Computed values

Within vdW-DF-C09, Sc4AsTe4 (I4/m, No. 87) (remark: doubtful: it includes the strain energy of another functional's geometry) is found to have a formation enthalpy of -1.25 eV atom⁻¹.